At the r²SCAN level, an O atom (bonded to 1 In and 2 Ga at 1.86 to 2.23 Å) in amorphous InGaZnO4 (cooled at 270 K/ps) (defect-free, quenched sample 3) (remark: such values missed their lab check; a learned potential made the glass) shows a NQCC C_Q for ¹⁷O of 5.40 MHz and a quadrupolar asymmetry of 0.10.